interfacial O-vacancy–NH complex at the orthorhombic HfO2(100)/amorphous SiO2 interface, in o-HfO2, 0.3 Å away from interface 1 by HSE06 hybrid DFT (remark: one site in one model; shallow levels aren't counted; the passivant doesn't stay bonded at the defect; includes a wider rearrangement of the stack; a more oxidized form may be more stable; its depth differs with its charge) => stable charge state with the Fermi level at the VBM of orthorhombic HfO2 4 e, stable charge state with the Fermi level at the CBM of orthorhombic HfO2 0.00 e